{"formula": "NbTe4", "sg": "P4/mcc", "xc": "r2SCAN+rVV10", "density [g/cm³]": 6.80, "energy above competing phases [meV/atom]": 18, "cohesive energy [eV/atom]": 3.72, "states at Fermi level [per eV per atom]": 0.29}